Simulation summary

GGA-PBE predicts that TiGeSi (space group F222) has a N(E) within ~0.4 eV of EF of 0.368 states/eV per atom.
PBE+D3(BJ) gives an atomically thin sheet of GaS (2L, θ = 180°, S atop Ga) an ionisation energy of 6.0 eV.
HSE gives a sheet of ZrS2 (two layers, parallel, S over Zr) an EA of 5.3 eV.
PBE+D3(BJ) gives an atomically thin sheet of MoSTe (2L, θ = 180°, S atop Te) a lattice constant a of 3.318 angstrom, a mean nearest-neighbour distance of 2.515 angstrom, a geometric thickness (center to center of the outermost atoms) of 10.42 angstrom and a vertical separation of the two layer centers of 7.032 angstrom.